one H atom captured in an O vacancy in a-InGaZnO_x (In:Ga:Zn = 1:3:6), site-averaged value / HSE06 (relaxed in HSE06) (remark: a learned potential made the glass; not checked against measurements) / energy of reaction per H for incorporation of H from H<sub>2</sub> gas into the vacancy, q = 0 before and +1 after filling, E<sub>F</sub> at CBM (negative = exothermic): -0.26 eV / energy of reaction per H for incorporation of H from H<sub>2</sub> gas into the vacancy, q = +2 before and +1 after filling, E<sub>F</sub> at CBM (negative = exothermic): -0.68 eV
an O vacancy holding one H in amorphous Ga-Zn oxide (Ga:Zn = 2:1), mean over sites / HISS (remark: a learned potential made the glass; not checked against measurements) / energy of reaction per H for incorporation of H from H<sub>2</sub> gas into the vacancy, q = 0 before and +1 after filling, E<sub>F</sub> at CBM (negative = exothermic): 0.36 eV / energy of reaction per H for incorporation of H from H<sub>2</sub> gas into the vacancy, q = +2 before and +1 after filling, E<sub>F</sub> at CBM (negative = exothermic): -1.37 eV
one H atom captured in an O vacancy in a-InSnZnO_x (In:Sn:Zn = 3:1:2), site-averaged value / HSE06 (remark: a learned potential made the glass; not checked against measurements) / energy of reaction per H for incorporation of H from H<sub>2</sub> gas into the vacancy, q = 0 before and +1 after filling, E<sub>F</sub> at CBM (negative = exothermic): -0.59 eV / energy of reaction per H for incorporation of H from H<sub>2</sub> gas into the vacancy, q = +2 before and +1 after filling, E<sub>F</sub> at CBM (negative = exothermic): 0.04 eV
one H atom captured in an O vacancy in a-InGaZnO_x (In:Ga:Zn = 3:1:1), site-averaged value / HSE06 (relaxed in HSE06) (remark: a learned potential made the glass; not checked against measurements) / energy of reaction per H for incorporation of H from H<sub>2</sub> gas into the vacancy, q = 0 before and +1 after filling, E<sub>F</sub> at CBM (negative = exothermic): -0.62 eV / energy of reaction per H for incorporation of H from H<sub>2</sub> gas into the vacancy, q = +2 before and +1 after filling, E<sub>F</sub> at CBM (negative = exothermic): -0.14 eV
single H trapped at an O vacancy in amorphous In–Ga–O with an In:Ga cation ratio of 1:2, site-averaged value / r²SCAN (remark: a learned potential made the glass; not checked against measurements) / energy of reaction per H for incorporation of H from H<sub>2</sub> gas into the vacancy, q = 0 before and +1 after filling, E<sub>F</sub> at CBM (negative = exothermic): -0.43 eV / energy of reaction per H for incorporation of H from H<sub>2</sub> gas into the vacancy, q = +2 before and +1 after filling, E<sub>F</sub> at CBM (negative = exothermic): -0.46 eV
hydrogen substituting for oxygen (H_O) in a-InGaZnO<sub>4</sub> at a low density of 4.75 g/cm³, site-averaged value / HSE06 (remark: a learned potential made the glass; not checked against measurements) / energy of reaction per H for incorporation of H from H<sub>2</sub> gas into the vacancy, q = 0 before and +1 after filling, E<sub>F</sub> at CBM (negative = exothermic): -0.03 eV / energy of reaction per H for incorporation of H from H<sub>2</sub> gas into the vacancy, q = +2 before and +1 after filling, E<sub>F</sub> at CBM (negative = exothermic): -1.00 eV
an O vacancy holding one H in amorphous In-Ga-Zn oxide (In:Ga:Zn = 5:1:3), mean over 3 sites with 3 In + 1 Zn around the site / HSE06 (remark: a learned potential made the glass; not checked against measurements) / energy of reaction per H for incorporation of H from H<sub>2</sub> gas into the vacancy, q = +2 before and +1 after filling, E<sub>F</sub> at CBM (negative = exothermic): -0.22 eV
one H atom captured in an O vacancy in a-InGaZnO_x (In:Ga:Zn = 1:2:1), average, 7 sites, each with 1 In + 2 Ga around it / HSE06 (remark: a learned potential made the glass; not checked against measurements) / energy of reaction per H for incorporation of H from H<sub>2</sub> gas into the vacancy, q = 0 before and +1 after filling, E<sub>F</sub> at CBM (negative = exothermic): -0.28 eV
single H trapped at an O vacancy in amorphous In–Zn–O with an In:Zn cation ratio of 5:1, site-averaged (3 sites), 3 In around each site / HSE06 (remark: a learned potential made the glass; not checked against measurements) / energy of reaction per H for incorporation of H from H<sub>2</sub> gas into the vacancy, q = +2 before and +1 after filling, E<sub>F</sub> at CBM (negative = exothermic): -0.20 eV
single H trapped at an O vacancy in amorphous In–Zn–O with an In:Zn cation ratio of 2:1, site-averaged (4 sites), 4 In around each site / HSE06 (remark: a learned potential made the glass; not checked against measurements) / energy of reaction per H for incorporation of H from H<sub>2</sub> gas into the vacancy, q = +2 before and +1 after filling, E<sub>F</sub> at CBM (negative = exothermic): 0.22 eV
an O vacancy holding one H in amorphous In-Ga-Zn oxide (In:Ga:Zn = 2:1:1), mean over 5 sites with 3 In + 1 Zn around the site / HSE06 (remark: a learned potential made the glass; not checked against measurements) / energy of reaction per H for incorporation of H from H<sub>2</sub> gas into the vacancy, q = 0 before and +1 after filling, E<sub>F</sub> at CBM (negative = exothermic): -0.33 eV / energy of reaction per H for incorporation of H from H<sub>2</sub> gas into the vacancy, q = +2 before and +1 after filling, E<sub>F</sub> at CBM (negative = exothermic): -0.37 eV
V_O+2H complex in a-InGaZnO (In:Ga:Zn = 4:2:3), site-averaged value / r²SCAN (remark: a learned potential made the glass; not checked against measurements) / energy of reaction per H for incorporation of H from H<sub>2</sub> gas into the vacancy, q = 0 before and 0 after filling, E<sub>F</sub> at CBM (negative = exothermic): 0.23 eV / energy of reaction per H for incorporation of H from H<sub>2</sub> gas into the vacancy, q = +2 before and 0 after filling, E<sub>F</sub> at CBM (negative = exothermic): 0.56 eV